Simulation summary

r²SCAN gives the (11-20) rhombohedral PbSnPo2 surface (R-3m) (9.2-Å-thick slab) a surface energy per unit area of 0.2 J m⁻².
LDA predicts that the (100) tetragonal barium copper nitride Ba2CuN2 surface (I4/mmm) (8.0-Å-thick slab) (remark: doubtful: it includes the strain energy of another functional's geometry) has a surface energy per unit area of 0.8 J m⁻².
HSE predicts that the (100) surface of FrTl2Cl3 (I4/mmm) (4.7 Å film) has a surface energy per unit area of 0.1 J m⁻².
GGA-PBEsol predicts that the (11-20) trigonal CrMoCN surface (P3m1) (4.2-Å-thick slab) has a surface energy per unit area of 3.2 J m⁻².
r²SCAN predicts that the (0001) rhombohedral intermetallic Mg3Zr2 surface (R-3m) (12.9-Å-thick slab) has a surface energy per unit area of 2.1 J m⁻².
r2SCAN+SOC predicts that the (010) orthorhombic intermetallic PtAu5 surface (Cmmm) (6.0-Å-thick slab) has a surface energy per unit area of 1.2 J m⁻².
HISS predicts that the (11-20) trigonal CdZn3Se3Te surface (P3m1) (10.3-Å-thick slab) (remark: doubtful: it includes the strain energy of another functional's geometry) has a surface energy per unit area of 0.2 J m⁻².
PET-OMat-S (machine-learned potential) predicts that the (001) orthorhombic intermetallic RuCoAl surface (Cmcm) (8.5-Å-thick slab) has a surface energy per unit area of 1.7 J m⁻².
HSE gives the (100) tetragonal strontium platinum aluminum silicide SrPtAl2Si surface (I4mm) (6.3-Å-thick slab) (remark: doubtful: it includes the strain energy of another functional's geometry) a surface energy per unit area of 1.2 J m⁻².
PET-OMat-S (machine-learned potential) gives the (010) orthorhombic sodium nickel oxide NaNiO2 surface (Pmmn) (9.0-Å-thick slab) a surface energy per unit area of 0.3 J m⁻².
r2SCAN+SOC gives the (100) tetragonal intermetallic BaSr8Ca4 surface (I4/m) (14.8-Å-thick slab) (remark: doubtful: it includes the strain energy of another functional's geometry) a surface energy per unit area of 0.5 J m⁻².
GGA-PBEsol predicts that the (100) monoclinic scandium indium gallium nitride Sc2In3GaN6 surface (C2/m) (14.4-Å-thick slab) has a surface energy per unit area of 1.9 J m⁻².